Simulation summary

Calculations on an O atom (of a hydroxyl; neighbours Ga at 1.87 Å (which has 4 O), Zn at 2.09 Å (4 O), Zn at 2.09 Å (4 O); H at 1.000 Å; 1.0 Å from the defect) at interstitial H (charge +1; as a hydroxyl; nearest metals Ga at 2.5 Å, Zn at 2.5 Å, Zn at 2.5 Å, Zn at 2.6 Å and Ga at 3.0 Å) in amorphous InGaZnO4 with LAK with a full core hole on r2SCAN geometries (remark: such values missed their lab check; a learned potential made the glass) yield an O K-edge absorption onset shift relative to the same atom without the defect of 2.40 eV and an E_centroid(with defect) − E_centroid(without defect) for the same atom's O K-edge absorption of 1.13 eV.